First-principles data

CuAl2(110) contact on BaGeF6(11-20) | r2SCAN+rVV10 with HSE06 band edges (remark: this method failed a lab check: a barrier's change between two metals on one substrate) | n-type Schottky barrier height: 1.26 eV | p-type Schottky barrier height: 7.30 eV
YNi3/Si(100) stack | r2SCAN with HSE06 band edges (remark: this method failed its lab check) | n-type Schottky barrier height: 0.32 eV | p-type Schottky barrier height: 0.80 eV
AgMg(110)–wurtzite-type AlN(10−10) interface | r2SCAN+rVV10 with HSE06 band edges | n-type Schottky barrier height: 3.01 eV
film of Pr(0001) on BaCu2O2(100) | r2SCAN+rVV10 (remark: this method failed a lab check: work of separation) | interface separation energy: 1.47 J m-2
antimonene/W0.25Mo0.75Te2 bilayer | HSE06 with r2SCAN's spin-orbit shift | calculated band gap Eg of W0.25Mo0.75Te2: 1.328 eV | calculated band gap Eg of antimonene: 1.466 eV
Ag(001) on B-ended TaB2(0001) (aluminium diboride structure) | r2SCAN+rVV10 | work of interfacial separation per unit area: 2.24 J m-2 | work of adhesion (limited to the metal's work of cohesion): 2.24 J m-2 | equilibrium wetting angle θeq: 43 deg | interfacial distance: 2.20 angstrom
Pt3Sn(111)–TiO2(001) (anatase type) interface | r2SCAN+rVV10 (remark: this method failed a lab check: a work of adhesion's change between two substrates) | work of interfacial separation per unit area: 0.88 J m-2 | work of adhesion (limited to the metal's work of cohesion): 0.88 J m-2 | equilibrium wetting angle θeq: 119 deg
film of CaO2(001) on MgCO3(10-14) | r2SCAN+rVV10 | interface separation energy: 0.47 J m-2 | minimum interfacial distance: 2.09 angstrom | interface dipole potential step ΔV: -0.43 eV
film of ZnTe(110) on NiFe2O4(100) [spinel (110)] | r2SCAN+rVV10 | interface separation energy: 1.11 J m-2 | minimum interfacial distance: 1.97 angstrom | interface dipole potential step ΔV: -0.26 eV
cubic CdS(110)/CoCr2O4(110) heterostructure | r2SCAN+rVV10 with HSE06 band edges | hole barrier from CdS into CoCr2O4: -0.30 eV | electron barrier from CoCr2O4 into CdS: -2.04 eV
La3Se4 on N-terminated diamond(001) | r2SCAN | interfacial energy γ: 2.37 J m-2
P63/mmc Ti(10-10) on C2/m Ga2O3(100) | r2SCAN+rVV10 | minimum interfacial distance: 1.98 angstrom | interface dipole potential step ΔV: -0.26 eV